When Zr-site Ir in m-ZrO2 (charge -2, spin 1/2, about C1 symmetry, nucleus: Zr with 7 O at 2.05 to 2.22 Å, 3.58 Å from the atom with the most spin) is calculated with PBEsol on HSE06 geometries (remark: not checked against measurements; this charge is never the stable one), the quadrupole coupling eQVzz/h of ⁹¹Zr is -20.0 MHz.